purple gold (AuAl2)
functional: GGA-PBEsol
remark: without LO-TO splitting
highest phonon wavenumber at q = 0 (without LO–TO splitting): 264 cm-1

NbCoGa2 in P4/mmm
functional: MACE-MPA-0 (machine-learned potential)
remark: without LO-TO splitting
highest phonon wavenumber at q = 0 (without LO–TO splitting): 229 cm-1